CuAl2 (space group I4/mcm, #140), Ti_{Al}, θ phase structure, 96-site supercell
functional: r2SCAN meta-GGA
intermediate eigenvalue of the elastic dipole tensor: 1.4 eV
largest eigenvalue of the elastic dipole tensor: 2.4 eV